| compound | space group | system | theory | computed band gap [eV] |
|---|---|---|---|---|
| (11-20)-oriented Rh3Cu surface | R-3m | slab thickness = 6.7 Å | DFT-HSE06 | 0.00 |
| B2 rhodium aluminide | Pm-3m | - | SOGGA | 0.00 |